Simulation summary

compound	space group	system	functional	remark	result
BaAg2MgV2O8	P-3	(10-10) surface, ending in O (out of AgVO2) over AgVO (out of AgVO2) and O	DFT (r2SCAN)	-	E − E_VBM of occupied surface states 0.21 eV; directionally averaged tensile surface stress 1.7 N/m
ScInW2O8	P-3m1	(0001) slab, terminated by a half layer of In over O, from the bulk band edges	hybrid DFT (HSE06)	-	electron affinity 3.29 eV
InAlAs2	R3m	Al vacancy	r2SCAN+rVV10 with HSE06 band edges	further charges may be stable	number of singly occupied orbitals in the +1 charge state 0.00; number of singly occupied orbitals in the 0 charge state 1; number of singly occupied orbitals in the -3 charge state 0.00
La2SiO4Se	Pbcm	interstitial H, in the growth that favours it most	r2SCAN with HSE06 band edges	further charges may be stable	E_form (EF at midgap) 1.89 eV